Calculated properties

monoclinic AsCo2S2Sb (P21, #4) by r2SCAN meta-GGA → mean electron effective mass 3.06 m_e
tetragonal CuGeP2 (I-42d, #122), under biaxial strain of +2% in the (001) plane, other dimensions fixed by HSE06 hybrid DFT → lowest optical phonon at the zone centre (negative if imaginary) 102.7 cm⁻¹